Substitutional nitrogen on the oxygen site complexed with substitutional arsenic on the germanium site in rutile GeO2 (charge +1, spin 1/2, about Cs symmetry, nucleus: Ge with 5 O at 1.85 to 1.94 Å and 1 N at 1.93 Å, 1.93 Å from the atom with the most spin) was studied in DFT-HSE06 (remark: the isotropic part lacks core polarization), where its isotropic ⁷³Ge hyperfine constant equals 17.0 MHz and its ⁷³Ge axial hyperfine parameter b (defined by A∥ = a + 2b) equals 0.48 MHz.
A substitutional cobalt dopant in diamond-cubic Ge (at the measured lattice, charge -2, spin 3/2, about Td symmetry, nucleus: Ge with 4 Ge at 2.44 to 2.45 Å, 6.18 Å from the atom with the most spin, mean of 12 alike) was studied in r²SCAN on HSE06 geometries (remark: the isotropic part lacks core polarization), where its isotropic ⁷³Ge hyperfine constant equals -3.86 MHz and its ⁷³Ge axial hyperfine parameter b (defined by A∥ = a + 2b) equals -0.25 MHz.